Simulation summary

Cd2SiGeP2As2 (P1) by PBE0 (remark: doubtful: it includes the strain energy of another functional's geometry) -> energy of mixing from CdSiPAs and CdGePAs in the Cc structure -0.315 meV/atom
InTiZr₂ (P4/mmm), Zr-site Nb, 1 out of 16 by r2SCAN+SOC -> density of states within about 0.4 eV of the Fermi level 1.055 states/eV per atom
CoFeLa₂O₆ (R-3), (11-20) facet, 5.4 Å thick layer by DFT-PBEsol -> largest spin moment on one atom 2.713 μB
C₂PSnTi₄ (P-6m2), Ti-site W (site 2 of 2), 1 out of 16 by TM -> density of states within about 0.4 eV of the Fermi level 0.379 states/eV per atom
RhIn2S4 (Imma), P substituting for S (next to 3 In and 1 Rh), 1 in 16 by DFT-r2SCAN -> lattice constant a 7.477 Å, lattice constant b 7.629 Å, lattice constant c 10.45 Å, mean distance from the doped site to its 4 nearest neighbours 2.472 Å, change in volume per atom 0.043 %
CoPSc (P31m), neutral Co antisite on the Sc site, 27-atom supercell, elemental reference states by SevenNet-l3i5 (machine-learned potential) -> formation energy 2.36 eV
BaMgBiF (P4/nmm), Ag substituting for Mg, 1 in 8 by SCAN+rVV10 -> largest spin moment on one atom 0.091 μB
Cu₃InO₆ (C2/m) by PBEsol+DMFT -> largest lasting moment of a d shell in the paramagnet 0.434 μB, largest instantaneous moment of a d shell 1.023 μB
AlN₂Sc (P4/nmm), (110) facet, 10.8 Å thick layer by HSEsol -> ionization potential 4.35 eV
GaS₄SeTa₄Te₃ (R3m) by r2SCAN+SOC -> formation energy -0.87 eV/atom
FeNi₂Pt (Pm) by MACE-MPA-0 (machine-learned potential) -> shear modulus (Hill average) 93.62 GPa, Young's modulus (Hill average) 243.6 GPa, Poisson's ratio (Hill average) 0.301, longitudinal speed of sound in a polycrystal 5.195 km/s, transverse speed of sound in a polycrystal 2.772 km/s, elastic Debye temperature 396.8 K
Au₂PSr (I-4m2) by DFT-r2SCAN -> lowest optical phonon at the zone centre (negative if imaginary) 65.66 cm⁻¹